{"compound": "Ga2Al2BP5", "space_group": "R3m, No. 160", "system": "(10-10) biaxial strain, ε = +0.5%", "method": "DFT (PBEsol)", "energy relative to the unstrained cell [meV/atom]": 0.567, "mean in-plane stress, positive in tension [GPa]": 0.975}
{"compound": "NbTiSi2", "space_group": "Amm2", "method": "r2SCAN meta-GGA", "volume [Å³ per atom]": 15.0}
{"compound": "KRbLaYS4", "space_group": "P2/m", "method": "DFT-LDA", "hole mass (harmonic mean over directions) [m_e]": 0.632}
{"compound": "Fr2KInH2F4", "space_group": "I4/mmm, No. 139", "method": "PET-MAD-S 1.6 (machine-learned potential)", "shear modulus (Hill average) [GPa]": 14.15, "Young's modulus (Hill average) [GPa]": 36.59, "elastic constant C11 [GPa]": 56.11, "elastic constant C12 [GPa]": 30.15, "elastic constant C13 [GPa]": 16.62, "elastic constant C33 [GPa]": 37.46}
{"compound": "WNi3Zn2", "space_group": "P4/mmm", "method": "rev-vdW-DF2", "energy of formation [eV per atom]": -0.17}
{"compound": "CaMg2Bi2", "space_group": "P-3m1", "system": "at 1 GPa", "method": "DSH", "theoretical smallest direct gap [eV]": 1.153}
{"compound": "In2S2Se", "space_group": "Immm", "method": "DFT (PBEsol)", "elastic Debye temperature [K]": 255.9}
{"compound": "ZrAgCd2", "space_group": "P4/mmm", "method": "WC", "density of states within about 0.2 eV of the Fermi level [states/eV per atom]": 1.014, "mean Fermi velocity [10⁵ m/s]": 3.599}
{"compound": "BaSrAuO2I", "space_group": "C2/m, No. 12", "method": "MACE-MPA-0 (machine-learned potential)", "shear modulus (Hill average) [GPa]": 12.03, "Young's modulus (Hill average) [GPa]": 32.88, "highest zone-centre vibration of the computed cell [cm⁻¹]": 520.4, "energy of mixing from Ba2AuO2I and Sr2AuO2I in the R-3m structure [meV/atom]": 6.207, "Poisson's ratio (Hill average)": 0.366, "longitudinal speed of sound in a polycrystal [km/s]": 3.136}
{"compound": "AlBr2I", "space_group": "P-1, No. 2", "system": "P = 2 GPa", "method": "HSE06+D3(BJ)", "theoretical smallest direct gap [eV]": 4.692}
{"compound": "SeOF2", "space_group": "P1", "system": "at 2 GPa", "method": "rVV10", "lowest optical phonon at the zone centre (negative if imaginary) [cm⁻¹]": 128.2}
{"compound": "C2F6S", "space_group": "P21/m, No. 11", "system": "P = 2 GPa", "method": "r2SCAN+D3(BJ)", "longest distance from F to its first shell of neighbours [Å]": 1.567, "change in volume [%]": -11.54}
{"compound": "Cs2AcLaSe4", "space_group": "P2/m, No. 10", "method": "DFT (PBEsol)", "remark": "doubtful", "mean electron mass [electron masses]": 0.53}
{"compound": "ordered MgS0.5Te0.5", "space_group": "I-42d, No. 122", "method": "r2SCAN meta-GGA", "lattice constant a [Å]": 6.074, "lattice constant c [Å]": 12.01, "density [g/cm³]": 3.123, "mean distance to the nearest neighbour [Å]": 2.553, "mean distance from Mg to its 4 nearest neighbours [Å]": 2.629}
{"compound": "YAuNiGe2", "space_group": "I-4m2, No. 119", "method": "DFT-LDA", "density of states within about 0.2 eV of the Fermi level [states/eV per atom]": 0.415}
{"compound": "Ir2Si3", "space_group": "P-3m1, No. 164", "method": "DFT-LDA", "density of states within about 0.2 eV of the Fermi level [states/eV per atom]": 0.230, "shear modulus (Hill average) [GPa]": 67.18, "Young's modulus (Hill average) [GPa]": 183.6, "elastic constant C11 [GPa]": 312.2, "elastic constant C12 [GPa]": 198.8, "elastic constant C13 [GPa]": 176.5}